DFT results

elementary step *HF → *F + *H on the Al/Co-terminated (110) surface of CoAl by rev-vdW-DF2 -> F-H bond length in the transition state (breaking bond) 1.13 angstrom, ν_imag of the transition state (magnitude, slab frozen) 585 cm-1, net Bader charge on the adsorbate in the activated complex -0.44 e, zero-point energy correction to the forward activation energy -0.12 eV
decomposition of the HF adsorbate to F and H adatoms on copper (111) by rev-vdW-DF2 -> F-H bond length in the transition state (breaking bond) 1.49 angstrom, ν_imag of the transition state (magnitude, slab frozen) 783 cm-1, net Bader charge on the adsorbate in the activated complex -0.59 e, zero-point energy correction to the forward activation energy -0.13 eV